First-principles data

FrZnAs (P-6m2, hexagonal) was studied in MS0, where its calculated energy gap equals 0.3 eV.
Y2GaTe(001) (Cmcm, orthorhombic) (6.2 Å thick film) was studied in DFT (PBEsol), where its calculated energy gap equals 0.0 eV.
The (010) surface of HgZn2Se3 (Cc) (6.2 Å film) was studied in HSE03, where its calculated energy gap equals 2.1 eV.
Within HSE06 hybrid DFT, BaHfWN4(100) (P21/m, monoclinic) (10.8 Å thick film) is found to have a calculated energy gap of 2.4 eV.
Within HSE06 hybrid DFT, the (11-20) surface of CsTlZn2Sb2 (P-3m1) (4.5 Å film) is found to have a calculated energy gap of 1.5 eV.
Zr5NO2(100) (C2/c, monoclinic) (10.1 Å thick film) was studied in r2SCAN meta-GGA, where its calculated energy gap equals 0.0 eV.
Within HSE06 hybrid DFT, Ni5Zn2As(100) (I4/mmm, tetragonal) (5.4 Å thick film) is found to have a calculated energy gap of 0.0 eV.
Within DFT (PBEsol), a nanosheet of HfVSe3Te (Cm, monoclinic) (layer count 1) is found to have a calculated energy gap of 0.0 eV.
Within DFT (PBEsol), KLaSSe(11-20) (R3m, rhombohedral) (10.8 Å thick film) is found to have a calculated energy gap of 2.0 eV.
Within HISS, the (10-11) surface of Ti2Au2C (R-3m) (5.2 Å film) is found to have a calculated energy gap of 0.0 eV.
GaB3N3P (P3m1, trigonal) was studied in r²SCAN+rVV10, where its calculated energy gap equals 0.9 eV.
H3OBr (R3m, rhombohedral) was studied in HSE06+D3, where its calculated energy gap equals 5.7 eV.